First-principles data

zincblende GaAs, substitutional chromium impurity at the gallium site, q = -1, S = 4/2, without phonon–carrier scattering, n_def = 1×10²⁰ cm⁻³ by HSE06 (partly with r2SCAN force constants) + T-matrix and Boltzmann transport (remark: the same calculation in r2SCAN missed its lab check on dopants that give free carriers; leaves out scattering by the defect's spin or reorientation; rough, as its electronic state depends on the k-points) → κL (300 K, defect mass perturbation only) 44.7 W/m·K